Computed values

## hydroxylated monoclinic HfO2(001), with 7.6 bridging OH per nm², C atom (in C4HF6; bonded to 2 C and F) of reacted hexafluorobutadiene (turned into C4HF6 (with H from the slab, on Hf and O)), coverage 0.95 per nm²
r²SCAN ΔSCF on r²SCAN+rVV10 geometries results
remark: not checked against measurements; other products may be lower
C 1s core-level shift (CLS) vs. C bonded to 2 C and F in gas-phase C₄F₆: -0.98 eV
initial-state part of the C 1s shift (relative to C bonded to 2 C and F in gaseous C4F6): 0.01 eV
final-state (screening) part of the C 1s shift (relative to C bonded to 2 C and F in gaseous C4F6): -0.99 eV

## α-cristobalite SiO2(101) with 4.9 single silanols per nm², C atom (in C2H6GaO3; bonded to 3 H and O) of the adsorbed product of the step O-GaMe2* + O3 → O-GaMe(OOOMe)* (earlier: GaMe3 binds at O-H and loses Me as CH4), coverage 0.61 per nm²
PBEsol ΔSCF on r²SCAN+rVV10 geometries results
remark: not checked against measurements; the product may have lower forms
ΔBE(C 1s) vs. C bonded to 3 H and Ga in GaMe3(g): 1.77 eV

## (2×2)-O_fcc/Ir(111) at θ_O = 0.25, C atom (bonded to 2 H, N and C; C-N 1.39 Å, C-C 1.51 Å) of intact adsorbed SiH3(NEt2), coverage 0.98 per nm²
PBEsol ΔSCF on r²SCAN+rVV10 geometries results
remark: not checked against measurements; at best metastable, as a reacted form is lower
core-level C 1s binding-energy shift (relative to C bonded to 2 H, N and C in gaseous SiH3(NEt2), after adding the adsorbate-free surface's work function): -0.83 eV

## clean surface of Al₂O₃ in the amorphous phase, C atom (bonded to 3 H and Al; one of 2 alike) of intact adsorbed AlMe3, coverage 0.90 per nm²
PBEsol ΔSCF on r²SCAN+rVV10 geometries results
remark: not checked against measurements; one small patch, and a learned potential made the glass; at best metastable, as a reacted form is lower
C 1s binding energy shift relative to C bonded to 3 H and Al in gas-phase trimethylaluminum: -0.52 eV

## TiO₂(101) (anatase, clean surface), C atom (bonded to 2 H, C and Ga; one of 3 alike) of intact adsorbed GaEt3, coverage 0.86 per nm²
r²SCAN ΔSCF on r²SCAN+rVV10 geometries results
remark: not checked against measurements
ΔEB(C 1s) vs. C bonded to 2 H, C and Ga in the free GaEt3 molecule: -1.03 eV
ΔEi for C 1s relative to C bonded to 2 H, C and Ga in gaseous GaEt3: 0.11 eV
final-state (screening) part of the C 1s shift (relative to C bonded to 2 H, C and Ga in gaseous GaEt3): -1.14 eV

## clean (0001) surface of β-Si₃N₄, C atom (bonded to 3 H and C; one of 4 alike) of intact adsorbed Zr(NEtMe)4, coverage 0.67 per nm²
r²SCAN ΔSCF on r²SCAN+rVV10 geometries results
remark: not checked against measurements; the surface is metastable, as it has a lower form; partly dissociated, with a bond stretched by over 18%
C 1s binding energy shift vs. C bonded to 3 H and C in gas-phase TEMAZ: 0.37 eV
initial-state part of the C 1s shift (relative to C bonded to 3 H and C in gaseous Zr(NEtMe)4): 1.34 eV
final-state (screening) part of the C 1s shift (relative to C bonded to 3 H and C in gaseous Zr(NEtMe)4): -0.97 eV

## cubic C (Fd-3m, No. 227), pair made of a substitutional S impurity and a substitutional S impurity (SC–SC), charge +2, atom: C with 3 C at 1.52 to 1.54 Å and 1 S at 1.68 Å, 1.7 Å from the defect
r²SCAN ΔSCF results
remark: such values missed their lab check; one k-point can split like atoms by about 0.3 eV
C 1s core-level shift (CLS) referenced to the ideal bulk crystal: 2.47 eV
initial-state contribution to the C 1s core-level shift relative to the perfect crystal: 2.58 eV
ΔEB(C 1s) due to final-state effects (vs. the pristine host): -0.11 eV

## Mo(110) (clean surface), C atom (bonded to H and 2 C, and to Mo of the surface; C-C 1.48 to 1.50 Å, C-surface Mo 2.15 Å) of intact adsorbed Mo(C6H6)2, coverage 0.89 per nm²
RPBE ΔSCF on r²SCAN+rVV10 geometries results
remark: not checked against measurements; partly dissociated, with a bond stretched by over 18%
core-level C 1s binding-energy shift (relative to C bonded to H, 2 C and Mo in gaseous Mo(C6H6)2, after adding the adsorbate-free surface's work function): -1.85 eV

## 0.25 ML O(hcp)/Ru(0001)-(2×2), C atom (in C14H17Ru; bonded to H, 2 C and Ru, and to Ru of the surface) of the adsorbed product of the step Ru(EtCp)2 → C14H17Ru* + H* (Ru(EtCp)2 dissociates at a C-H bond of an ethyl's CH3), coverage 0.99 per nm²
RPBE ΔSCF on r²SCAN+rVV10 geometries results
remark: not checked against measurements; the product may have lower forms
core-level C 1s binding-energy shift (relative to C bonded to H, 2 C and Ru in gaseous Ru(EtCp)2, the lower in binding energy of 2 such, after adding the adsorbate-free surface's work function): -0.21 eV

## pristine p(2×2)-reconstructed Ge(100) with buckled dimers, C atom (in C6H18HfN3; bonded to 3 H and N; one of 6 alike) of the adsorbed product of the step Hf(NMe2)4 → Hf(NMe2)3* + NMe2*, coverage 0.78 per nm²
PBEsol ΔSCF on r²SCAN+rVV10 geometries results
remark: not checked against measurements; the product may have lower forms
C 1s CLS referenced to C bonded to 3 H and N in free Hf(NMe2)4, average of 8 like atoms: -0.40 eV

## clean (10-10)-oriented GaN surface, C atom (in C8H13Pt; bonded to 3 H and C) of reacted Pt(MeCp)Me3 (split into C8H13Pt (on Ga and N) and CH3 (on Ga)), coverage 1.01 per nm²
r²SCAN ΔSCF on r²SCAN+rVV10 geometries results
remark: not checked against measurements; other products may be lower
core-level C 1s binding-energy shift (relative to C bonded to 3 H and C in gaseous Pt(MeCp)Me3): -0.59 eV
initial-state part of the C 1s shift (relative to C bonded to 3 H and C in gaseous Pt(MeCp)Me3): 1.19 eV
final-state (screening) part of the C 1s shift (relative to C bonded to 3 H and C in gaseous Pt(MeCp)Me3): -1.78 eV

## pristine p(2×2)-reconstructed Si(100) with buckled dimers, C atom (in C12H29N3Ta; bonded to 3 H and C; 4.4 Å above the adsorbate-free surface's top heavy atom; one of 5 alike) of reacted Ta(NtBu)(NEt2)3 (split into C12H29N3Ta (on Si) and C4H10N (on Si)), coverage 0.42 per nm²
PBEsol ΔSCF on r²SCAN+rVV10 geometries results
remark: not checked against measurements; other products may be lower
core-level C 1s binding-energy shift (relative to C bonded to 3 H and C in gaseous Ta(NtBu)(NEt2)3, a weighted mean over 9 such atoms): 0.62 eV

## 4H-SiC (P63mc), Sc on Si's site next to Ti on Si's site, 4H polytype, charge -1, on the Si site with 4 C at 1.88 to 1.89 Å, atom: C with 2 Si at 1.81 to 1.82 Å, 1 Ti at 1.92 Å and 1 Sc at 2.10 Å, 1.9 Å from the defect
PBEsol ΔSCF on r²SCAN geometries results
remark: such values missed their lab check
C 1s BE shift referenced to the same crystallographic site in the pristine host: -1.49 eV
C 1s XPS chemical shift vs. the mean of all carbon sites in the defect-free crystal: -1.52 eV

## bare TiN(100), C atom (bonded to 3 F, and to Ti of the surface) of intact adsorbed CF3, coverage 0.86 per nm²
PBEsol ΔSCF on r²SCAN+rVV10 geometries results
remark: not checked against measurements
EB(C 1s) + Φ(adsorbate-free surface) − EB(C 1s of C bonded to 4 H in gas-phase CH₄): 1.55 eV

## nitrided SiO₂ on the (0001) and (000-1) faces of 4H-SiC, C atom (bonded to 2 H at 1.08 to 1.10 Å and 2 Si at 1.94 to 1.98 Å; bonded to the added H; 0.7 Å into the amorphous SiO2 from the interface at the Si face (0001) of 4H-SiC) at interstitial H (charge 0; spin moment 1 μB; 1.1 Å into the amorphous SiO2 from the interface at the Si face (0001) of 4H-SiC) in a stack
PBEsol ΔSCF on HSE06 geometries results
remark: atoms' shifts narrowly missed their lab check; one small model of the interface; the mean of any spin-split line; includes this model's interface dipole
C 1s XPS peak shift toward higher binding energy relative to the mean line inside defect-free 4H-SiC: 0.03 eV